First-principles data

Task: estimate the r²SCAN shifted to the HSE06 gap result for NaLi2YAs2 (space group P-3m1).
Answer: long-wavelength refractive index 3.05, clamped-ion dielectric permittivity ε(∞) 9.33, refractive index at a wavelength of 589 nm 4.04, optical anisotropy Δn in the long-wavelength limit 0.047, birefringence at a wavelength of 589 nm 0.554 and absorption threshold for vertical transitions at α = 1 μm⁻¹ 2.00 eV

Task: estimate the DFT (r2SCAN) result for Rh₂Ru₃V₃ (space group Pmmm, #47).
Answer: magnetisation μ0M 0.081 T and spin polarization of the density of states at the Fermi level 22 %